Simulation summary

With r²SCAN, we obtain for ScHfTiC2 (P-3m1) a bulk modulus of 142 GPa.
Calculations on PrNi7 (C2/m) with r²SCAN yield a bulk modulus of 159 GPa.
Calculations on Mg31Zn8RuO40 (P4/mmm) with r²SCAN yield a bulk modulus of 174 GPa.
With r²SCAN, we obtain for Sc3Mo8N16 (R-3m) a bulk modulus of 292 GPa.